DFT results

crystal; system; method; remark; result
Mo(PhEt)2 adsorbed on Mo(110) precovered with 9.1 H per nm²; 1.75 nm² cell, PhEt: ethylbenzene; r2SCAN+rVV10//rev-vdW-DF2; the same calculation in rev-vdW-DF2 missed its lab check on clean surfaces; "chemisorption or physisorption energy (negative if bound) -2.18 eV; adsorption energy relative to that on the clean surface (positive = destabilized) 0.34 eV"
Pt(MeCp)Me3 adsorbed on a free sheet of graphene; adsorbed as the whole molecule, 0.77 per square nanometre; RPBE-D3//r2SCAN+rVV10; not checked against measurements; E_slab+ads − E_slab − E_ads,free -0.56 eV
SiCl4 adsorbed on the (111) facet of NiSi2 with Si as the terminating layer; -; r2SCAN+rVV10//rev-vdW-DF2; the same calculation in rev-vdW-DF2 missed its lab check; "chemisorption or physisorption energy (negative if bound) -0.42 eV; formation energy referenced to gas-phase HCl, SiH4 and H2 -3.75 eV"
IrF5 on Al/Ir-terminated IrAl(110); -; optB88-vdW//rev-vdW-DF2; "the same calculation in rev-vdW-DF2 missed its lab check; some starts fell apart, so it may be short-lived"; "chemisorption or physisorption energy (negative if bound) -6.32 eV; ΔEf (vs. Ir(s), HF(g), H2(g)) -0.37 eV"